DFT results

When the B(i) defect in Rh (Fm-3m, cubic) (ground-state configuration, B adjacent to 6 Rh) is calculated with r²SCAN, the minimum B-Rh distance is 2.03 Å and the B offset from the nearest ideal Rh position is 1.90 Å.